First-principles data

formula  space group  method  volume-normalized absorption cross section of a small nanosphere in water (400–700 nm) [μm²/μm³]  volume-normalized absorption cross section of a small nanosphere in water (700–1350 nm) [μm²/μm³]
LaV2Al20  Fd-3m  r2SCAN  11  2.3
Rh2PdZn4  No. 139  r2SCAN  19  4.6
Y6Ni2Te  Immm  r2SCAN  19  6.7
FePd2Ag  No. 160  r2SCAN  18  5.2
americium oxychloride (AmOCl)  No. 129  r2SCAN  0.56  2.9
La6Rh2In  C2/m  r2SCAN  17  4.7
MgCu4Au  No. 216  r2SCAN  21  2.5
Hf2ZrIr2CuAl3  No. 38  r2SCAN  13  3.6
Sc2PdZn6  C2/m  r2SCAN  19  4.4
Pd12Sn3Si  No. 123  r2SCAN  13  2.4
Zr6CoSi2  P-62m  r2SCAN  15  4.9
La4YP5  I4/m  r2SCAN+rVV10  10  4.7
Mg2Ir2Si  No. 15  r2SCAN  16  6.5
La5NiAu2  No. 55  r2SCAN  23  4.8
Pd3Au2Zn  No. 65  r2SCAN  20  4.4
Pd2Zn  No. 62  r2SCAN  18  3.9